Simulation summary

Within HSE06-D3(BJ)//r2SCAN+rVV10, the ligand transfer F* + BCl3 → Cl* + BFCl2, which hands Cl to a top Al atom (originally bonded to 3 O and 3 F) on fluorinated α-Al2O3 (0001) surface with an F coverage of 15.3 nm⁻² (1.37 nm² surface cell) (remark: r2SCAN+rVV10 missed its lab check on barriers; a surface atom is also pulled from its site) is found to have an Ea from the adsorbed state of 2.76 eV, an ETS relative to the separated reactants of 2.37 eV, an Ea,rev (from the adsorbed products) of 0.66 eV and an overall activation energy with desorption included, taken as the largest climb from any state to a later one of 2.76 eV.

Within rev-vdW-DF2//r2SCAN+rVV10, the reaction O-H* + AlCl3 → O-AlCl2* + HCl (first ligand exchange) on alpha-cristobalite SiO2 (101) surface, single silanol coverage 4.9 /nm² (1.63 nm² surface cell) (remark: r2SCAN+rVV10 missed its lab check on barriers; a lower path may exist) is found to have an Ea from the adsorbed state of 0.59 eV, a TS energy vs. separated reactants of -0.93 eV, an activation energy of the reverse reaction starting from the adsorbed products of 0.57 eV and an overall reaction barrier, maximum energy rise from any state to a subsequent state, including product desorption of 0.59 eV.

The ligand transfer F* + NbCl5 → Cl* + NbFCl4, which hands Cl to a top Hf atom (originally bonded to 5 F and 3 O) on fluorinated monoclinic HfO2(-111), with 18.3 F per nm² (1.31 nm² cell) was studied in ωB97M-V//r2SCAN+rVV10 (remark: r2SCAN+rVV10 missed its lab check on barriers; a higher saddle may lie on the way; the starting site has a lower form; the surface is metastable, as it has a lower form), where its Ea from the adsorbed state equals 0.72 eV, its ETS relative to the separated reactants equals -0.27 eV and its Ea,rev (from the adsorbed products) equals 0.74 eV.

The reaction SiH2I2 → SiH2I* + I* on amorphous Si3N4 with 4.3 NH2 and 4.3 NH per nm² (1.16 nm² cell) was studied in ωB97M-V//r2SCAN+rVV10 (remark: r2SCAN+rVV10 missed its lab check on barriers; its edge-sharing tetrahedra may be unusually reactive; one patch of a glass that a learned potential made; the adsorbed molecule has a nearly broken bond; the slab has a lower form), where its activation barrier relative to the adsorbed state equals 0.99 eV.

Within RPBE//r2SCAN+rVV10, the etch step (*Si)2SiF2 + HF(g) → (*Si)SiF3 + *SiH (HF breaking the Si-Si back bond; once the site has reacted with 1 HF) on H-terminated Si0.5Ge0.5(100)-(2×1) with one H per dimer atom (Si site, nearest neighbors before the step: F 1.60 Å, F 1.61 Å, Si 2.34 Å, Si 2.35 Å, bond broken: 2.35 Å, cell area: 1.22 nm²) (remark: r2SCAN+rVV10 missed its lab check on barriers; a lower path may exist; one random arrangement of the alloy) is found to have an Ea (from the adsorbed state) of 1.60 eV, an ETS (relative to separated reactants) of 1.62 eV and an energy barrier for the reverse reaction of 2.40 eV.

Within HSE06-D3(BJ)//r2SCAN+rVV10, the reaction Cl* + H* → HCl(g) (recombinative desorption; both atoms leave one Si atom) with both atoms from the first of two neighbouring top atoms that aren't dimerised (SiH-Cl and SiH-H) on otherwise H-covered Si(001)-2×1, strained by +1.5% in its plane (2.44 nm² cell) (remark: r2SCAN+rVV10 missed its lab check on barriers) is found to have an energy barrier of 2.72 eV and an activation energy of the reverse reaction starting from the adsorbed products of 0.54 eV.

The reaction PH3 → PH2* + H* on bare Ge(100) in the p(2×2) buckled-dimer reconstruction (1.28 nm² supercell) was studied in optB88-vdW//r2SCAN+rVV10 (remark: r2SCAN+rVV10 missed its lab check on barriers; a lower path may exist), where its activation barrier relative to the adsorbed state equals 0.68 eV and its apparent activation energy relative to the separated reactants equals -0.16 eV.

Within ωB97M-V//r2SCAN+rVV10, the etch step *AlCl2 + Cl2(g) → *AlCl2-Cl + Cl (on 1 Al and 1 N) (Cl2 splitting its Cl-Cl bond; once the site has reacted with 2 Cl2) on unpassivated AlN(10-10) surface (0.93 nm² surface cell) (remark: not checked against measurements; a barrierless path may exist; a higher saddle may lie on the way; a lower path may exist; the saddle covers only a later part of the step) is found to have an activation barrier relative to the initial state of 0.13 eV and an ETS relative to the separated reactants of -3.20 eV.

Within RPBE//r2SCAN+rVV10, the reaction NH2* + aniline → NHPh* + NH3 (surface group's replacement) on GaN(10-10), with one NH2 on each top Ga and one H on each top N (0.99 nm² cell) (remark: not checked against measurements) is found to have an Ea from the adsorbed state of 2.05 eV, a TS energy vs. separated reactants of 2.17 eV, an activation energy of the reverse reaction starting from the adsorbed products of 1.79 eV and an overall reaction barrier, maximum energy rise from any state to a subsequent state, including product desorption of 2.20 eV.

Within HSE06-D3(BJ)//r2SCAN+rVV10, the reaction PH3(g) → PH2* + H* (dissociative adsorption; PH2 goes to the Ge atom and H to the P atom) at the two atoms of one dimer (bare Ge and bare P) on bare Ge(001)-2×1 surface (2.56 nm² surface cell) (remark: r2SCAN+rVV10 missed its lab check on barriers; its electronic state is in doubt; the adsorbed state is at another site) is found to have an Ea from the adsorbed state of 1.12 eV.

Within r2SCAN+rVV10, the reaction C5H7O2* + H2 → Hacac + H* at a full inhibitor layer of acetylacetone (enol) (bound by Hacac + OH* → C5H7O2* + H2O; 2.0 per nm²) on amorphous TiO2 surface bearing 4.1 OH groups per nm² (1.46 nm² supercell) (remark: this method missed its lab check on layers' densities and losses; one patch of a glass that a learned potential made) is found to have an activation barrier relative to the adsorbed state of 1.64 eV, an apparent activation energy relative to the separated reactants of 1.50 eV, a reaction energy with the products still adsorbed, referenced to the separated reactants of 1.48 eV, an overall energy change of reaction from isolated reactants to isolated products of 2.29 eV and a desorption energy E_des of the gas-phase product of 0.81 eV.

The etch step NF3(g) → F (on 2 Cu) + NF2 (on 2 Cu) (NF3 breaking its N-F bond) on bare Cu(110) (1.08 nm² cell) was studied in rev-vdW-DF2//r2SCAN+rVV10 (remark: not checked against measurements), where its Ea from the adsorbed state equals 0.06 eV, its ETS relative to the separated reactants equals -0.11 eV, its energy barrier for the back reaction equals 2.25 eV and its max_(i<j) (Ej − Ei) along the reaction path equals 0.06 eV.

The reaction AlMe3 → C3H8Al* + H* (by C-H scission; AlMe3 = trimethylaluminium) on bare molybdenum(110) (1.12 nm² supercell) was studied in RPBE//r2SCAN+rVV10 (remark: r2SCAN+rVV10 missed its lab check on barriers; a lower path may exist; a lower, reacted state exists), where its activation barrier relative to the adsorbed state equals 0.57 eV.

Within optB88-vdW//r2SCAN+rVV10, the reaction O-H* + MoF6 → O-MoF5* + HF on TiN(111), with a full layer of O in the places of the next N, and H on one O in three (0.93 nm² cell) (remark: r2SCAN+rVV10 missed its lab check on barriers; includes a rearrangement of the surface) is found to have an activation barrier relative to the adsorbed state of 1.20 eV.

Within HSE06-D3(BJ)//r2SCAN+rVV10, the reaction GeH4(g) → GeH3* + H* (dissociative adsorption; GeH3 goes to the C atom and H to the Si atom) at an atom of a step's edge and a top atom bonded to it (bare C and bare Si) on otherwise H-covered 4H-SiC(0001) with bilayer steps (2.62 nm² cell) (remark: r2SCAN+rVV10 missed its lab check on barriers) is found to have an Ea from the adsorbed state of 0.23 eV, a TS energy vs. separated reactants of -0.37 eV and an activation energy for the back reaction of 2.33 eV.

Within rev-vdW-DF2//r2SCAN+rVV10, the ligand transfer O* + COCl2 → O-COCl* + Cl*, which hands Cl to a top Mo atom (originally bonded to 6 O) on bare (010) surface of α-MoO3 (1.29 nm² surface cell) (remark: not checked against measurements; the slab may be too thin) is found to have an Ea from the adsorbed state of 1.66 eV, an ETS relative to the separated reactants of 1.41 eV, an energy barrier for the back reaction of 0.92 eV and a max_(i<j) (Ej − Ei) along the reaction path of 1.66 eV.